Simulation summary

optB86b-vdW predicts that MgYCu$_{3}$Ag in R3m (remark: doubtful: it includes the strain energy of another functional's geometry) has a formation energy per atom of -0.2 eV atom⁻¹.
DFT (LDA) predicts that GaAlNP in R3m has a formation energy per atom of -0.5 eV atom⁻¹.
DFT-HSE06 gives ordered Ta$_{0.25}$Nb$_{0.75}$W$_{0.5}$Mo$_{0.5}$ in I4mm a formation energy per atom of -0.1 eV atom⁻¹.
r2SCAN-L gives ordered TiS$_{1.5}$Te$_{0.5}$ in P3m1 (remark: doubtful: it includes the strain energy of another functional's geometry) a formation energy per atom of -1.3 eV atom⁻¹.
DFT-HSE06 gives Ta2W2Re in I4mm a formation energy per atom of -0.3 eV atom⁻¹.
PET-OMat-S (machine-learned potential) gives ZrZnSn$_{2}$ in P4/mmm a formation energy per atom of -0.2 eV atom⁻¹.
MACE-MPA-0 (machine-learned potential) predicts that Rb$_{2}$PdO$_{2}$ in Cmc2$_{1}$ has a formation energy per atom of -1.0 eV atom⁻¹.
DFT-PBEsol gives TaNi$_{6}$In in P4/mmm a formation energy per atom of -0.3 eV atom⁻¹.
DFT-r2SCAN gives HfScRh2Cu2Si4 in C222 a formation energy per atom of -0.7 eV atom⁻¹.
TM gives Ta$_{5}$ZrCN$_{2}$ in P3m1 (remark: doubtful: it includes the strain energy of another functional's geometry) a formation energy per atom of -0.9 eV atom⁻¹.
PET-OMat-S (machine-learned potential) gives SrPtTe in I4$_{1}$md a formation energy per atom of -1.1 eV atom⁻¹.
DFT-r2SCAN gives ZnC4H4Se4 in C2 a formation energy per atom of 0.0 eV atom⁻¹.
DFT-HSE06 predicts that TiNbRu$_{4}$Al$_{2}$ in Pmm2 (remark: doubtful: it includes the strain energy of another functional's geometry) has a formation energy per atom of -0.5 eV atom⁻¹.
BLYP gives Ta$_{2}$CSi in Pmn2$_{1}$ (remark: doubtful: it includes the strain energy of another functional's geometry) a formation energy per atom of -0.3 eV atom⁻¹.
DFT-r2SCAN gives PtNi$_{3}$Si$_{2}$ in P4mm a formation energy per atom of -0.6 eV atom⁻¹.
BEEF-vdW predicts that Mg$_{4}$Au$_{2}$In in R-3m has a formation energy per atom of -0.3 eV atom⁻¹.